Relaxed structures from a DFT study of the gas-phase protolysis NbCp(CO)4 + N2H4 → Nb(NH2NH)(CO)4 + CpH

They can include metastable forms and fragments. Learned potentials proposed many of the starting structures.

A free molecule (4 C, 3 H, 2 N, 1 Nb and 4 O atoms, singlet), relaxed in ωB97X-D3(BJ):
14
pbc="F F F"
Nb 0.003 -0.086 0.037
C -0.145 0.636 -1.942
O -0.218 1.067 -3.002
C 1.537 -0.928 -1.053
O 2.411 -1.407 -1.626
C -0.11 -2.15 0.236
O -0.177 -3.291 0.343
C -1.841 -0.671 -0.742
O -2.868 -1.012 -1.126
N 0.495 0.595 1.867
H 0.818 0.67 2.822
N 0.063 1.823 1.285
H 0.792 2.521 1.184
H -0.759 2.233 1.718

The products' complex (9 C, 9 H, 2 N, 1 Nb and 4 O atoms, singlet), relaxed in ωB97X-D3(BJ):
25
pbc="F F F"
Nb 0.437 -1.231 -0.154
C -0.792 2.186 -0.944
H -0.643 3.18 -1.407
C -1.484 2.337 0.384
H -2.502 2.714 0.505
C -0.634 1.99 1.377
H -0.833 2.052 2.45
C 0.638 1.527 0.79
H 1.532 1.277 1.364
C 0.55 1.614 -0.57
H 1.368 1.503 -1.28
C 0.2 -3.225 -0.58
O 0.082 -4.337 -0.845
C 1.666 -2.281 1.172
O 2.296 -2.905 1.903
C 0.784 -1.45 -2.205
O 0.953 -1.639 -3.324
C 2.443 -0.748 -0.507
O 3.529 -0.428 -0.718
N -1.283 -0.975 1.233
H -1.731 -1.75 1.705
H -1.416 -0.117 1.758
N -1.682 -0.888 -0.142
H -1.347 1.584 -1.682
H -2.131 0.01 -0.28
